Computed values

* BaCF [C2/m], (001) in-plane biaxial strain of +2.4%: r2SCAN εs 8.9
* LN-type zinc metatitanate, +0.8% uniaxial deformation along [1-100]: PET-MAD-S 1.6 (machine-learned potential) V/N 10.3 Å³/atom
* zinc-blende ZnTe, +1.5% axial strain along [111] at fixed cross-section: rMS-RPBEl total energy per atom referenced to zero strain 2.448 meV per atom, uniaxial stress σ (positive in tension) 1.603 GPa
* Ru2GeZn [P4/mmm]: r²SCAN+rVV10 E_form -0.13 eV/atom